Task: estimate the r2SCAN+rVV10 result for a shorted capacitor of polar (Pca21) HfO2 (001) between W(110) electrodes (8 cation planes thick, bcc W strained to fit the film, abrupt single-domain model, polarization counted from cubic fluorite, with 1 O added for each outermost cation at its top interface, polarized away from the top interface, planes counted from the interface that the polarization points away from) (remark: not checked against measurements).
Answer: out-of-plane component of the cation–anion relative polar displacement for cation layer 7 0.30 Å

Task: estimate the r2SCAN+rVV10 result for a parallel-plate capacitor of wurtzite-type AlN(0001) with both Pt(111) plates grounded (8 cation planes thick, fcc Pt strained to fit the film, single domain, with 1/3 F added for each outermost cation at its top interface, polarized toward the top interface, planes counted from the interface that the polarization points away from) (remark: not checked against measurements; an electrode reconstructed).
Answer: out-of-plane component of the cation–anion relative polar displacement for cation layer 7 0.56 Å and out-of-plane component of the cation–anion relative polar displacement for cation layer 8 0.39 Å

Task: estimate the r2SCAN+rVV10 result for a (001)-oriented ferroelectric PbTiO3 film (P4mm) sandwiched between short-circuited nickel-terminated NiAl(001) electrodes (16 cation planes thick, ending in TiO2 below and PbO above, CsCl-type NiAl strained to fit the film, abrupt single-domain model, polarized toward the top interface, planes counted from the interface that the polarization points away from) (remark: not checked against measurements).
Answer: out-of-plane component of the cation–anion relative polar displacement for cation layer 7 0.31 Å, out-of-plane component of the cation–anion relative polar displacement for cation layer 8 0.42 Å, out-of-plane component of the cation–anion relative polar displacement for cation layer 9 0.31 Å, out-of-plane component of the cation–anion relative polar displacement for cation layer 10 0.42 Å, out-of-plane component of the cation–anion relative polar displacement for cation layer 11 0.31 Å and out-of-plane component of the cation–anion relative polar displacement for cation layer 12 0.42 Å

Q: What does r2SCAN+rVV10 give for a tetragonal P4mm KNbO3(001) ferroelectric capacitor with V(001) electrodes under short-circuit boundary conditions (16 cation planes thick, ending in NbO2 below and KO above, bcc V strained to fit the film, abrupt single-domain model, polarized away from the top interface, reached by spontaneous reversal from the opposite polarity, planes counted from the interface that the polarization points away from) (remark: not checked against measurements; the electrode is strained by up to 5.8%)?
A: The out-of-plane component of the cation–anion relative polar displacement for cation layer 7 is 0.12 Å, the out-of-plane component of the cation–anion relative polar displacement for cation layer 8 is 0.17 Å, the out-of-plane component of the cation–anion relative polar displacement for cation layer 9 is 0.11 Å, the out-of-plane component of the cation–anion relative polar displacement for cation layer 10 is 0.16 Å, the out-of-plane component of the cation–anion relative polar displacement for cation layer 11 is 0.10 Å and the out-of-plane component of the cation–anion relative polar displacement for cation layer 12 is 0.15 Å.

Task: estimate the r2SCAN+rVV10 result for a short-circuited WSi2(110)/wurtzite AlN(0001)/WSi2(110) capacitor (8 cation planes thick, tetragonal WSi2 strained to fit the film, abrupt single-domain model, polarized from bottom to top, with one N vacancy in the outermost layer at the bottom interface, one per 75 Å², neutral cell, planes counted from the interface that the polarization points away from) (remark: not checked against measurements; an electrode reconstructed).
Answer: out-of-plane component of the cation–anion relative polar displacement for cation layer 7 0.60 Å and out-of-plane component of the cation–anion relative polar displacement for cation layer 8 0.63 Å

Task: estimate the r2SCAN+rVV10 result for a short-circuited HfN(111)/Ga0.67Sc0.33N(0001)/HfN(111) capacitor with a wurtzite film and Hf-terminated electrodes (8 cation planes thick, ordered alloy with zigzag chains of the rarer cation, rock-salt HfN strained to fit the film, single domain, planes counted from the interface that the polarization points away from) (remark: not checked against measurements; an interface reacted).
Answer: out-of-plane component of the cation–anion relative polar displacement for cation layer 7 0.61 Å and out-of-plane component of the cation–anion relative polar displacement for cation layer 8 -1.99 Å

Q: What does r2SCAN+rVV10 give for a shorted capacitor of tetragonal (P4mm) PbZr0.5Ti0.5O3 (001) between Au(001) electrodes (16 cation planes thick, ending in (Zr,Ti)O2 below and PbO above, ordered alloy, fcc Au strained to fit the film, abrupt single-domain model, polarized toward the top interface, planes counted from the interface that the polarization points away from) (remark: not checked against measurements)?
A: The out-of-plane component of the cation–anion relative polar displacement for cation layer 7 is 0.32 Å, the out-of-plane component of the cation–anion relative polar displacement for cation layer 8 is 0.42 Å, the out-of-plane component of the cation–anion relative polar displacement for cation layer 9 is 0.32 Å, the out-of-plane component of the cation–anion relative polar displacement for cation layer 10 is 0.42 Å, the out-of-plane component of the cation–anion relative polar displacement for cation layer 11 is 0.32 Å and the out-of-plane component of the cation–anion relative polar displacement for cation layer 12 is 0.42 Å.